Simulation summary

Q: What does PET-MAD-S 1.6 (machine-learned potential) give for WMoO6 (P4/mmm)?
A: The bulk modulus K is 219 GPa.

Task: estimate the SevenNet-l3i5 (machine-learned potential) result for wurtzite SiGe (P6_3mc).
Answer: bulk modulus K 72 GPa

Task: estimate the PET-OMat-S (machine-learned potential) result for TaNbS8 (P422).
Answer: bulk modulus K 63 GPa

Task: estimate the DFT-PBE result for K2Li2GeSe4 (Fddd).
Answer: bulk modulus K 23 GPa